CuAlTe2 (copper aluminum ditelluride) (R-3m) by DFT-PBE -> atomic volume 22.7 Å³/atom